DFT results

With DFT-LDA, we obtain for rutile TiO2 with 1 Al for Ti and 1 interstitial Li in 8 formula units (lowest arrangement found, stress-free, space group P1, the ideal rutile cell's axes a ≤ b) (remark: the same calculation in r2SCAN+rVV10 missed its lab check; the cell is polar, so this may be a frozen ferroelectric's response; undoped rutile TiO2 comes out much too soft) a soft-mode frequency along a of 109 cm-1, a soft-mode frequency along b of 91 cm-1, a soft-mode frequency along c of 130 cm-1, a soft-mode share of the ionic permittivity along a of 0.15, a soft-mode share of the ionic permittivity along b of 0.18 and a soft-mode share of the ionic permittivity along c of 0.13.

Calculations on perovskite SrTiO3 with 1 Sr for Ti and 1 O vacancy in 8 formula units (lowest arrangement found, stress-free, space group P1, pseudocubic axes a ≤ b ≤ c) with r2SCAN+rVV10 (remark: this method missed its lab check; the cell is polar, so this may be a frozen ferroelectric's response; omits the quantum motion that keeps real SrTiO3 non-polar) yield a soft-mode frequency along a of 60 cm-1, a soft-mode frequency along b of 176 cm-1, a soft-mode frequency along c of 270 cm-1, a soft-mode share of the ionic permittivity along a of 0.10, a soft-mode share of the ionic permittivity along b of 0.09 and a soft-mode share of the ionic permittivity along c of 0.13.

Calculations on a perovskite cell of 4 SrTiO$_3$ units with 1 of its titanium atoms replaced by zirconium ((001) film at 0% biaxial strain, space group P1, pseudocubic axes a ≤ b) with GGA-PBEsol (remark: the same calculation in r2SCAN+rVV10 missed its lab check; for one orientation of the dopants; the cell is polar, so this may be a frozen ferroelectric's response; r2SCAN+rVV10 missed a lab check of how strain shifts anatase's soft mode; omits the quantum motion that keeps real SrTiO3 non-polar) yield a soft-mode frequency along a of 90 cm-1, a soft-mode frequency along b of 94 cm-1, a soft-mode frequency along c of 151 cm-1, a soft-mode share of the ionic permittivity along a of 0.12, a soft-mode share of the ionic permittivity along b of 0.13 and a soft-mode share of the ionic permittivity along c of 0.12.

With GGA-PBEsol, we obtain for the anatase phase of TiO$_2$ ((112) film at +3% biaxial strain, space group C2/c, the ideal anatase cell's axes a ≤ b) (remark: the same calculation in r2SCAN+rVV10 missed its lab check; r2SCAN+rVV10 missed a lab check of how strain shifts anatase's soft mode) a soft-mode frequency along a of 204 cm-1, a soft-mode frequency along b of 204 cm-1, a soft-mode frequency along c of 309 cm-1, a soft-mode share of the ionic permittivity along a of 0.50, a soft-mode share of the ionic permittivity along b of 0.50 and a soft-mode share of the ionic permittivity along c of 0.93.

Calculations on an anatase TiO$_2$ supercell of 8 formula units with 2 Ti replaced by In and 2 H added interstitially (lowest arrangement found, stress-free, space group P1, the ideal anatase cell's axes a ≤ b) with DFT-LDA (remark: the same calculation in r2SCAN+rVV10 missed its lab check) yield a soft-mode frequency along a of 255 cm-1, a soft-mode frequency along b of 122 cm-1, a soft-mode frequency along c of 318 cm-1, a soft-mode share of the ionic permittivity along a of 0.24, a soft-mode share of the ionic permittivity along b of 0.18 and a soft-mode share of the ionic permittivity along c of 0.11.

Calculations on perovskite SrTiO3 with 1 Ba for Sr in 4 formula units ((111) film at 0% biaxial strain, space group Pm, pseudocubic axes a ≤ b ≤ c) with DFT-LDA (remark: the same calculation in r2SCAN+rVV10 missed its lab check; for one orientation of the dopants; the cell is polar, so this may be a frozen ferroelectric's response; its symmetry isn't settled; r2SCAN+rVV10 missed a lab check of how strain shifts anatase's soft mode; omits the quantum motion that keeps real SrTiO3 non-polar) yield a soft-mode frequency along a of 61 cm-1, a soft-mode frequency along b of 71 cm-1, a soft-mode frequency along c of 71 cm-1, a soft-mode share of the ionic permittivity along a of 0.92, a soft-mode share of the ionic permittivity along b of 0.57 and a soft-mode share of the ionic permittivity along c of 0.57.

Calculations on a SrTiO$_3$-based perovskite alloy with 1 La on the Sr sublattice and 1 Al on the Ti sublattice per 4 formula units (lowest arrangement found, (001) film at 0% biaxial strain, space group P1, pseudocubic axes a ≤ b) with GGA-PBEsol (remark: the same calculation in r2SCAN+rVV10 missed its lab check; for one orientation of the dopants; the cell is polar, so this may be a frozen ferroelectric's response; r2SCAN+rVV10 missed a lab check of how strain shifts anatase's soft mode; omits the quantum motion that keeps real SrTiO3 non-polar) yield a soft-mode frequency along a of 86 cm-1, a soft-mode frequency along b of 97 cm-1, a soft-mode frequency along c of 144 cm-1, a soft-mode share of the ionic permittivity along a of 0.36, a soft-mode share of the ionic permittivity along b of 0.62 and a soft-mode share of the ionic permittivity along c of 0.22.

Calculations on a perovskite cell of 8 SrTiO$_3$ units with 1 of its strontium atoms replaced by calcium (stress-free, space group P-4m2, pseudocubic axes a ≤ b ≤ c) with DFT-LDA (remark: the same calculation in r2SCAN+rVV10 missed its lab check; functionals disagree on whether it's polar; omits the quantum motion that keeps real SrTiO3 non-polar) yield a soft-mode frequency along a of 41 cm-1, a soft-mode frequency along b of 41 cm-1, a soft-mode frequency along c of 86 cm-1, a soft-mode share of the ionic permittivity along a of 0.80, a soft-mode share of the ionic permittivity along b of 0.80 and a soft-mode share of the ionic permittivity along c of 0.86.

With DFT-LDA, we obtain for a perovskite SrTiO$_3$/CaHfO$_3$ (110) superlattice (1 and 1 cation planes in turn, stress-free, space group Ccc2, pseudocubic axes a ≤ b) (remark: the same calculation in r2SCAN+rVV10 missed its lab check; the cell is polar, so this may be a frozen ferroelectric's response; omits the quantum motion that keeps real SrTiO3 non-polar) a soft-mode frequency along a of 88 cm-1, a soft-mode frequency along b of 88 cm-1, a soft-mode frequency along c of 128 cm-1, a soft-mode share of the ionic permittivity along a of 0.11, a soft-mode share of the ionic permittivity along b of 0.11 and a soft-mode share of the ionic permittivity along c of 0.12.

Calculations on rutile-phase TiO$_2$ containing 1 Y and 1 Ta in place of Ti atoms per 16 formula units (lowest arrangement found, stress-free, space group Cm, the ideal rutile cell's axes a ≤ b) with DFT-LDA (remark: the same calculation in r2SCAN+rVV10 missed its lab check; the rutile cell can't hold a distortion that may lower it; functionals disagree on how polar it is; the cell is polar, so this may be a frozen ferroelectric's response; undoped rutile TiO2 comes out much too soft) yield a soft-mode frequency along a of 28 cm-1, a soft-mode frequency along b of 28 cm-1, a soft-mode frequency along c of 40 cm-1, a soft-mode share of the ionic permittivity along a of 0.51, a soft-mode share of the ionic permittivity along b of 0.51 and a soft-mode share of the ionic permittivity along c of 0.86.

Calculations on perovskite SrTiO3 with 4 Ca for Sr in 8 formula units (one quasi-random cell, stress-free, space group Pmm2, pseudocubic axes a ≤ b ≤ c) with DFT-LDA (remark: the same calculation in r2SCAN+rVV10 missed its lab check; the perovskite cell's tilts and polarity may come from its cation order; the cell is polar, so this may be a frozen ferroelectric's response; omits the quantum motion that keeps real SrTiO3 non-polar) yield a soft-mode frequency along a of 106 cm-1, a soft-mode frequency along b of 39 cm-1, a soft-mode frequency along c of 64 cm-1, a soft-mode share of the ionic permittivity along a of 0.19, a soft-mode share of the ionic permittivity along b of 0.80 and a soft-mode share of the ionic permittivity along c of 0.13.

Calculations on rutile-structured TiO$_2$ with 1 strontium substituted for titanium and 2 interstitially incorporated hydrogen per 8 formula units (lowest arrangement found, stress-free, space group Cm, the ideal rutile cell's axes a ≤ b) with DFT-LDA (remark: the same calculation in r2SCAN+rVV10 missed its lab check; the rutile cell is partly reconstructed; functionals disagree on how polar it is; one mode may be slightly unstable; undoped rutile TiO2 comes out much too soft) yield a soft-mode frequency along a of 204 cm-1, a soft-mode frequency along b of 214 cm-1, a soft-mode frequency along c of 83 cm-1, a soft-mode share of the ionic permittivity along a of 0.25, a soft-mode share of the ionic permittivity along b of 0.48 and a soft-mode share of the ionic permittivity along c of 0.11.

Calculations on rutile TiO$_2$ with 2 Al_Ti and 1 V_O per 16-f.u. cell (lowest arrangement found, (101) film clamped to the lattice of RuO2, space group P1, the ideal rutile cell's axes) with DFT-LDA (remark: the same calculation in r2SCAN+rVV10 missed its lab check; the rutile cell can't hold a distortion that may lower it; for one orientation of the dopants; the cell is polar, so this may be a frozen ferroelectric's response; r2SCAN+rVV10 missed a lab check of how strain shifts anatase's soft mode; undoped rutile TiO2 comes out much too soft) yield a soft-mode frequency along a of 91 cm-1, a soft-mode frequency along b of 93 cm-1, a soft-mode frequency along c of 67 cm-1, a soft-mode share of the ionic permittivity along a of 0.25, a soft-mode share of the ionic permittivity along b of 0.16 and a soft-mode share of the ionic permittivity along c of 0.51.

With DFT-LDA, we obtain for a rutile TiO$_2$ supercell (8 formula units) with 5 Zr substituting for Ti (one quasi-random cell, stress-free, space group Imm2, the ideal rutile cell's axes a ≤ b) (remark: the same calculation in r2SCAN+rVV10 missed its lab check; the cell is polar, so this may be a frozen ferroelectric's response; undoped rutile TiO2 comes out much too soft) a soft-mode frequency along a of 175 cm-1, a soft-mode frequency along b of 175 cm-1, a soft-mode frequency along c of 183 cm-1, a soft-mode share of the ionic permittivity along a of 0.41, a soft-mode share of the ionic permittivity along b of 0.41 and a soft-mode share of the ionic permittivity along c of 0.18.

Calculations on a perovskite SrTiO$_3$/SrHfO$_3$ (111) superlattice (2 and 2 cation planes in turn, stress-free, space group Pc, pseudocubic axes a ≤ b ≤ c) with GGA-PBEsol (remark: the same calculation in r2SCAN+rVV10 missed its lab check; omits the quantum motion that keeps real SrTiO3 non-polar) yield a soft-mode frequency along a of 92 cm-1, a soft-mode frequency along b of 71 cm-1, a soft-mode frequency along c of 71 cm-1, a soft-mode share of the ionic permittivity along a of 0.32, a soft-mode share of the ionic permittivity along b of 0.11 and a soft-mode share of the ionic permittivity along c of 0.11.

Calculations on anatase TiO2 with 2 In for Ti and 2 Sb for Ti in 8 formula units (lowest arrangement found, stress-free, space group P2221, the ideal anatase cell's axes a ≤ b) with DFT-LDA (remark: the same calculation in r2SCAN+rVV10 missed its lab check) yield a soft-mode frequency along a of 240 cm-1, a soft-mode frequency along b of 240 cm-1, a soft-mode frequency along c of 285 cm-1, a soft-mode share of the ionic permittivity along a of 0.18, a soft-mode share of the ionic permittivity along b of 0.18 and a soft-mode share of the ionic permittivity along c of 0.13.